DFT results

PET-OMat-S (machine-learned potential) run on TaCu2 [Cmcm] finished: lowest optical phonon at the zone centre (negative if imaginary) = 88.94 cm⁻¹
MACE-MPA-0 (machine-learned potential) run on Mn2Pd5Cu [I4/mmm] finished: lowest optical phonon at the zone centre (negative if imaginary) = 61.71 cm⁻¹
MACE-MPA-0 (machine-learned potential) run on RbNaZnTe2 [C2/c] finished: lowest optical phonon at the zone centre (negative if imaginary) = 23.41 cm⁻¹
optB88-vdW run on strontium zincate [P4/mmm] finished: lowest optical phonon at the zone centre (negative if imaginary) = -166.6 cm⁻¹
GGA-PBEsol run on NiAl7 [I4/mmm] finished: lowest optical phonon at the zone centre (negative if imaginary) = 78.14 cm⁻¹
PET-OMat-S (machine-learned potential) run on Au2MgGeS4 [Pmn21] finished: lowest optical phonon at the zone centre (negative if imaginary) = 26.58 cm⁻¹
GGA-PBEsol run on RaMgPH [P3m1] finished: lowest optical phonon at the zone centre (negative if imaginary) = 124.6 cm⁻¹
PET-MAD-S 1.6 (machine-learned potential) run on Ta8W [I4/mmm] finished: lowest optical phonon at the zone centre (negative if imaginary) = 65.92 cm⁻¹
MACE-MPA-0 (machine-learned potential) run on Li2CdGeSe3Te [Cm] finished: lowest optical phonon at the zone centre (negative if imaginary) = 44.70 cm⁻¹
HSE06+D3(BJ) run on C2F6Hg2O6S2 [P-1] finished: lowest optical phonon at the zone centre (negative if imaginary) = 35.21 cm⁻¹
EAM (force field) run on Mg2Cu [Fm-3m] finished: lowest optical phonon at the zone centre (negative if imaginary) = 210.1 cm⁻¹
PET-OMat-S (machine-learned potential) run on WAu5 [P-62m] finished: lowest optical phonon at the zone centre (negative if imaginary) = 45.92 cm⁻¹
MACE-MPA-0 (machine-learned potential) run on LHO [C2/m] finished: lowest optical phonon at the zone centre (negative if imaginary) = 72.26 cm⁻¹
r²SCAN run on elemental tin [C2/m] finished: lowest optical phonon at the zone centre (negative if imaginary) = 27.99 cm⁻¹
PET-OMat-S (machine-learned potential) run on Sr4SbNBr2 [P21/m] finished: lowest optical phonon at the zone centre (negative if imaginary) = -34.05 cm⁻¹
r²SCAN run on RbCrSe2 [R-3m] finished: lowest optical phonon at the zone centre (negative if imaginary) = 76.35 cm⁻¹
GGA-PBEsol run on Ti3TaMg2C2 [P3m1] finished: lowest optical phonon at the zone centre (negative if imaginary) = 47.13 cm⁻¹
PET-OMat-S (machine-learned potential) run on Cr2Ni3Ir3 [Fmmm] finished: lowest optical phonon at the zone centre (negative if imaginary) = 67.53 cm⁻¹
LDA run on I3F [Cmc2_1] finished: lowest optical phonon at the zone centre (negative if imaginary) = 15.93 cm⁻¹
GGA-PBEsol run on Ca4ZnPb2 [R-3m] finished: lowest optical phonon at the zone centre (negative if imaginary) = 52.02 cm⁻¹
PET-OMat-S (machine-learned potential) run on MoFeGa [I4mm] finished: lowest optical phonon at the zone centre (negative if imaginary) = 175.6 cm⁻¹
GGA-PBEsol run on PbMn2F6 [P-31m] finished: lowest optical phonon at the zone centre (negative if imaginary) = 65.34 cm⁻¹
PET-OMat-S (machine-learned potential) run on SnCd5S3TeSe2 [Cm] finished: lowest optical phonon at the zone centre (negative if imaginary) = -56.29 cm⁻¹
SevenNet-l3i5 (machine-learned potential) run on Mn5Pt [P-62m] finished: lowest optical phonon at the zone centre (negative if imaginary) = 85.56 cm⁻¹